Calculated properties

At the r²SCAN level, As substituting for Si at the coincidence interface of Si-terminated NiSi2(111) with Ti-terminated TiN(111) (substituting on the most open Si site, one solute atom per 0.88 nm², matched at 7:12 surface cells, rotated by 10.9°, TiN strained by -2.8% and -2.8%) (remark: not checked against measurements; an idealized interface, with no sites tried inside the TiN) shows an energy of the segregated solute minus that of the solute on a substitutional site in bulk NiSi<sub>2</sub> of -0.75 eV.

According to RPBE, substitutional Cu on the Si site at the Σ3 (111)[1-10] symmetric tilt grain boundary in NiSi<sub>2</sub> (fluorite structure) (0.88 nm² per solute atom) (remark: not checked against measurements) has a minimum segregation energy over all sites, relative to a substitutional site in bulk NiSi<sub>2</sub> (negative if bound) of 1.08 eV.